First-principles data

Calculations on PaTiBr6 (protactinium titanium bromide) [C2/m] with DFT-HSE06 yield a calculated least direct gap of 2.36 eV.